formula, space group, system, method, E_strain [meV atom⁻¹], ⟨σ∥⟩ (tension positive) [GPa]
FeIn2S4, I-4, -1.5% biaxial strain in the (110) plane, PET-OMat-S (machine-learned potential), 2.402, -1.078